DFT results

Compound; Space group; Functional; Remark; Formation energy from the elements [eV per atom]
Ag2Ge3; P63/mmc; r2SCAN meta-GGA; doubtful: it relaxed to a cell whose proportions differ from the given one's by over 8%; 0.35
Co4AgCu; Amm2, #38; SOGGA; doubtful: it includes the strain energy of another functional's geometry; 0.28
Li2Ga2SiS6; Cc, #9; SevenNet-0 (machine-learned potential); -; -0.91
CoNiAs; Pnma; OFR2; -; -0.21
TaTi2Cr4Mo; Pmmm; LAK; doubtful: it includes the strain energy of another functional's geometry; 0.46
CuP2WSe6; C2; DFT-LDA; doubtful: it includes the strain energy of another functional's geometry; -0.02
W2RuCo2Si4; P3m1; optB86b-vdW; doubtful: it includes the strain energy of another functional's geometry; -0.22
CrCo2PdN; P4/mmm; DFT (PBEsol); -; -0.14